Nb2 S1(001) surface (C2/m, monoclinic)
functional: r²SCAN+rVV10
surface energy σ: 1.13 J m-2

Cu4 In3 Na2(101̄) surface (C2/m, monoclinic)
functional: r²SCAN
remark: perhaps lowered by a distortion
surface energy σ: 0.24 J m-2

Au6 Mg8 Zn1 (R3̄, rhombohedral)
functional: r²SCAN
atomic volume: 19.6 Å3/atom

Mn1 Pb4 Sn11 Te16 (Cm, monoclinic)
functional: r²SCAN+rVV10
ΔHf: -0.33 eV/atom

Ba1 Mn2 O8 V2 (I4₁/acd, tetragonal)
functional: r²SCAN+U
magnetic moment: 0.00 Bohr magnetons per atom

Se2 Ta5 (I4/mmm, tetragonal)
functional: optB86b-vdW
atomic volume: 18.8 Å3/atom

Rb4Mn3F10 (I4/mmm)
functional: r²SCAN+U
elongation of the Wulff polyhedron: 1
flatness of the Wulff construction: 2.22
relative area of the most exposed facet family in the Wulff construction: 55 %
average surface energy γ_avg of the Wulff particle: 0.31 J m-2
formation energy ΔEf for a 5 nm crystallite: -2.979 eV/atom
Wulff crystal sphericity: 0.77

Ba4Nb2O9 (P321)
functional: r²SCAN
stabilization energy due to electron self-trapping: 0.57 eV
self-trapped electron level depth: 1.65 eV
self-trapping energy EST of an electron polaron on a metal or metalloid atom: 0.57 eV

C3 Ti5 V1 (C2/m, monoclinic)
functional: r²SCAN
rigidity modulus: 120 GPa
Young modulus: 301 GPa

barium bismuth tantalate (BaBi₂Ta₂O₉) (Cmc2₁, orthorhombic), (311)-oriented surface
functional: r²SCAN
surface energy σ: 1.00 J m-2

β-sodium aluminate
functional: r²SCAN
ρ: 2.77 g cm⁻³
formation energy with respect to competing phases: -107 meV atom⁻¹
cohesive energy of the solid: 5.40 eV/atom
experiment: density = 2.693 g/cm³ (β)

Bi2TeSe6 (C2/m), (40-1) surface
functional: r²SCAN+D4
work function Φ: 5.17 eV